{"compound": "ZrZn₃ intermetallic", "space_group": "#194", "system": "(0001) surface plane, slab thickness = 10.8 Å", "method": "HISS", "average DOS within approximately ±0.2 eV of the Fermi level [states/eV per atom]": 0.405}
{"compound": "Ti2Ni", "space_group": "I4/mcm", "system": "(101) surface, 13.2 Å film", "method": "DFT (LDA)", "average DOS within approximately ±0.2 eV of the Fermi level [states/eV per atom]": 1.497}
{"compound": "Ag₄Cu intermetallic", "space_group": "#129", "system": "(100) surface plane, slab thickness = 11.4 Å", "method": "AM05", "average DOS within approximately ±0.2 eV of the Fermi level [states/eV per atom]": 0.308}
{"compound": "Ga₂AsSb", "space_group": "#4", "system": "(100) surface plane, slab thickness = 11.4 Å", "method": "BEEF-vdW", "average DOS within approximately ±0.2 eV of the Fermi level [states/eV per atom]": 0.229}
{"compound": "Ca₃Mg₂In₃ intermetallic", "space_group": "#71", "system": "(010) surface plane, slab thickness = 7.4 Å", "method": "r2SCAN+D3(BJ)-ATM", "remark": "doubtful", "average DOS within approximately ±0.2 eV of the Fermi level [states/eV per atom]": 0.761}
{"compound": "Sc4ZrRh", "space_group": "C2/m", "method": "DFT (r2SCAN)", "average DOS within approximately ±0.2 eV of the Fermi level [states/eV per atom]": 0.922}
{"compound": "magnesium boride MgB", "space_group": "#166", "system": "(11-20) surface plane, slab thickness = 4.7 Å", "method": "DFT (LDA)", "remark": "doubtful", "average DOS within approximately ±0.2 eV of the Fermi level [states/eV per atom]": 0.460}
{"compound": "TaMn₄Al₃ intermetallic", "space_group": "#123", "system": "(110) surface plane, slab thickness = 6.3 Å", "method": "DFT-PBEsol", "remark": "doubtful", "average DOS within approximately ±0.2 eV of the Fermi level [states/eV per atom]": 0.716, "spin polarization ratio near the Fermi energy [%]": -54.00}
{"compound": "CrRuIrGa intermetallic", "space_group": "#216", "system": "(110) surface plane, slab thickness = 6.3 Å", "method": "DFT-PBEsol", "remark": "not the ground state", "average DOS within approximately ±0.2 eV of the Fermi level [states/eV per atom]": 1.202, "spin polarization ratio near the Fermi energy [%]": 36.19, "largest local spin magnetic moment μ_spin [Bohr magnetons]": 2.237}
{"compound": "HfCuGe2", "space_group": "P4/nmm", "system": "(101) surface, 6.9 Å film", "method": "DFT-PBEsol", "average DOS within approximately ±0.2 eV of the Fermi level [states/eV per atom]": 0.679}
{"compound": "zirconium nickel silicide ZrNiSi", "space_group": "#139", "system": "(001) surface plane, slab thickness = 6.5 Å", "method": "optB86b-vdW", "average DOS within approximately ±0.2 eV of the Fermi level [states/eV per atom]": 1.500}
{"compound": "Hf2CSb", "space_group": "R-3m", "method": "DFT-PBEsol", "average DOS within approximately ±0.2 eV of the Fermi level [states/eV per atom]": 0.523, "⟨v_F⟩ [10⁵ m/s]": 5.431, "VRH shear modulus G [GPa]": 47.76, "E_Hill [GPa]": 129.3, "elastic stiffness constant C11 [GPa]": 205.4, "elastic stiffness constant C12 [GPa]": 119.8}